Calculated properties

monoclinic KV(SO$_{4}$)$_{2}$ in C2/m; r²SCAN+U; mean force-constant self-term for K: 30 N/m; mean force-constant self-term for V: 332 N/m; mean force-constant self-term for S: 1217 N/m; mean force-constant self-term for O: 369 N/m
trigonal SrZnCoF$_{6}$ in P$\bar{3}$1c; r²SCAN+U; linear strain along a (%) per 1% increase in volume: 0.22; percentage change in lattice constant c for a volume change of 1%: 0.55
monoclinic Li$_{2}$TaO$_{3}$ in C2/m; HSE06 with spin–orbit coupling; intrinsic σ/τ along the most conductive axis at 900 K: 0.0016 ×10¹⁸ per Ω m s; second-largest eigenvalue of the σ/τ tensor at zero doping and 900 K: 0.0011 ×10¹⁸ per Ω m s; smallest principal value of intrinsic σ/τ at 900 K: 0.00094 ×10¹⁸ per Ω m s
BaCu2P2S6 in P-1, electrons; HSE06 with spin–orbit coupling; (PF/τ)_max (300 K): 13 ×10¹⁰ W/(m K² s); (PF/τ)_max (600 K): 31 ×10¹⁰ W/(m K² s); (PF/τ)_max (900 K): 42 ×10¹⁰ W/(m K² s)